DFT results

calcium monosilicide in Cmcm, exactly stoichiometric; PBEsol + transition-state theory with r2SCAN vibrations (remark: the same calculation in r2SCAN missed its lab check on diffusion in compounds; a lower path may exist); Arrhenius activation energy of the a-axis net-transport diffusion coefficient (not the tracer one) of Si at 300 °C: 2.77 eV; lg D of Si parallel to a at 100 °C, mass-transport diffusivity rather than tracer diffusivity, D in cm² s⁻¹: -37.7; lg D of Si parallel to a at 300 °C, mass-transport diffusivity rather than tracer diffusivity, D in cm² s⁻¹: -24.6; lg D of Si parallel to a at 400 °C, mass-transport diffusivity rather than tracer diffusivity, D in cm² s⁻¹: -21.0